Calculated properties

Calculations on the (110) surface of Y4CN (Imma) (10.0 Å film) with DFT-LDA (remark: doubtful: it includes the strain energy of another functional's geometry) yield a surface energy γ of 1.21 J/m².

With sX-LDA, we obtain for a (001)-oriented surface of Ba2HfS2Se2 (I4/mmm) (16.2 Å thick film) (remark: doubtful: it includes the strain energy of another functional's geometry) a surface energy γ of 0.37 J/m².

With HSE12s+SOC, we obtain for a (11-20)-oriented surface of CaHgBr2 (R-3m) (6.2 Å thick film) (remark: doubtful: it includes the strain energy of another functional's geometry) a surface energy γ of 0.24 J/m².

With HSEsol, we obtain for the (110) surface of Fe2Pt3Ni (P4/mmm) (3.8 Å film) (remark: doubtful: it includes the strain energy of another functional's geometry) a surface energy γ of 2.24 J/m².

Calculations on the (11-20) surface of FrKI2 (R-3m) (13.0 Å film) with HISS (remark: doubtful: it includes the strain energy of another functional's geometry) yield a surface energy γ of 0.15 J/m².

Calculations on a (001)-oriented surface of Rb2PdN2O4Cl2 (Cmce) (11.6 Å thick film) with HSE06 hybrid DFT yield a surface energy γ of 0.04 J/m².

Calculations on a (110)-oriented surface of WRh (P4/mmm) (7.7 Å thick film) with r2SCAN meta-GGA yield a surface energy γ of 3.32 J/m².

Calculations on a (10-10)-oriented surface of ScV2B6 (P6/mmm) (4.5 Å thick film) with SevenNet-l3i5 (machine-learned potential) yield a surface energy γ of 3.56 J/m².

Calculations on a (001)-oriented surface of V2Al3 (P4132) (10.0 Å thick film) with PET-OMat-S (machine-learned potential) yield a surface energy γ of 1.74 J/m².

With r2SCAN meta-GGA, we obtain for a (110)-oriented surface of alpha-manganese dioxide (13.7 Å thick film) (remark: not the ground state) a surface energy γ of 0.92 J/m².

With EAM (force field), we obtain for a (110)-oriented surface of Ni3Fe (P4/mmm) (5.2 Å thick film) a surface energy γ of 1.85 J/m².

With MS1, we obtain for a (010)-oriented surface of ordered Hf0.5Ti0.5Ni (P21/m) (5.9 Å thick film) (remark: doubtful: it includes the strain energy of another functional's geometry) a surface energy γ of 2.31 J/m².